| Formula | Symmetry | System | Theory | Result |
|---|---|---|---|---|
| ScGe2NbO6 | Amm2 | - | LDA | theoretical minimum direct band gap 2.834 eV |
| NiAgFe | I4mm | - | GGA-PBEsol | longitudinal sound speed in the polycrystalline material 5.039 km/s; transverse sound velocity vt of the polycrystalline aggregate 2.516 km/s; Debye temperature from elastic constants 358.7 K |
| Sn3S3Se2Te | P3m1 | - | rVV10 | volume per atom 26 A^3/atom |
| half-Heusler FeTaSb | - | under biaxial strain of +2.4% in the (111) plane | r²SCAN | volume per atom 18 A^3/atom |